Calculated properties

1. freestanding Al₂O₃ thin film with (001) surfaces and 6 cation layers derived from the bulk θ structure (C2/m), indexing cell 11.8 × 2.9 × 5.6 Å, biaxial strain: +2%, adsorbates: none: r2SCAN+rVV10 (remark: not checked against measurements) in-plane stress σ along the 2.96 Å cell vector (bulk reference at the same strain, + tensile, − compressive) 10.10 GPa, yy component of the bulk stress tensor at equal strain (x along the 2.96 Å cell vector, z along the film normal, positive for tension) 6.97 GPa, bulk shear stress magnitude τ at the same strain (in-plane, along the 2.96 Å cell edge) 0.00 GPa, surface stress along the 2.96 Å cell edge (tensile positive) -11.63 N/m, transverse surface stress (90° to the 2.96 Å cell axis, tensile > 0) 0.77 N/m, abs. shear surface stress (along the 2.96 Å cell axis) 0.01 N/m